First-principles data

We ran a fit to the RPA's screening (on r2SCAN's bands) on cubic perovskite BaSnO$_3$ and found that its range-separation parameter of the model dielectric function is 1.44 Å⁻¹. We ran DD-r2SCANH with spin-orbit coupling on LaCuOTe (space group P4/nmm) and found that its calculated energy gap is 2.08 eV. Experiment gives it a band gap of 2.31 eV (P4/nmm, 298 K, bulk). When SiTeS (space group P$\bar{1}$) (temperature: 600, bands: hse06, carriers: holes, doping: 19) is calculated with strained cells' stresses (r2SCAN), the input longitudinal modulus for the AMSET calculation is 17 GPa. We ran r2SCAN, with independent particles on LaRh$_5$Si$_2$ (space group Immm) and found that its film k at 248 nm is 2.05 and its refractive index n of the film at 248 nm is 1.66. We ran r2SCAN+rVV10 on the (11$\bar{1}$) facet of natroxalate (Na$_2$C$_2$O$_4$) and found that its IP is 6.15 eV. When KNa$_2$VO$_4$ (space group I$\bar{4}$2m) is calculated with r2SCAN+rVV10, the theoretical density is 2.84 g/cc, the formation energy ΔE$_{cp}$ relative to the most competing phases is -3 meV atom⁻¹ and the energy of cohesion is 4.83 eV/atom. When LaTaN$_3$(40$\bar{1}$) (space group C2/m) is calculated with r2SCAN, the surface energy per unit area is 1.21 J/m^2. When Fe$_2$CrAl (space group F$\bar{4}$3m) is calculated with r2SCAN, the V/N is 12.6 Å³/atom.